DFT results

Q: What does r²SCAN with HSE06's shift give for amorphous B69Si31 oxide (remark: a learned potential made the glass)?
A: The computed band gap energy by the Tauc method is 8.26 eV and the n(633 nm) is 1.451.

Task: estimate the r²SCAN result for a-Se$_{32}$Si$_{31}$Te$_{37}$ (remark: a learned potential made the glass).
Answer: static dielectric constant ε$_{0}$ 7.74